Calculated properties

## H$_{4}$GeNCl$_{3}$ (R3, No. 146), under 1 GPa
HSE06+D3 results
calculated VBM–CBM gap: 2.9 eV

## GeBi$_{2}$Te$_{4}$ (R-3m, No. 166)
DD-PBE0+SOC results
remark: doubtful: the gap is so narrow that the bands may be crossed or inverted
calculated VBM–CBM gap: 0.1 eV
observed: band gap = 0.2 eV (0 K)